DFT results

[rev-vdW-DF2] platinum incorporated at one lattice site of the silicon plane that terminates the (112) surface of tetragonal MoSi2 (remark: this method missed its lab check on pure metals): energy to replace one silicon atom with platinum using the elemental solids as reservoirs = 0.51 eV, solute segregation energy (zero at the corresponding site 4.4 Å deep, negative where this site is more stable) = -1.61 eV